First-principles data

Task: estimate the rev-vdW-DF2 result for the reaction SiCl* + H* → HCl* + Si* on Si/Ti-terminated Ti5Si3(0001) (remark: not checked against measurements; the program warned about an electronic state).
Answer: reaction energy (each species adsorbed separately) 2.22 eV